Calculated properties

PBEsol predicts that Sr2SbAsO6 (space group C2/m, No. 12) has an average volume per atom of 13.2 A^3/atom.
PBEsol predicts that CsPbSe3 (space group P-1, No. 2) has an average volume per atom of 36.3 A^3/atom.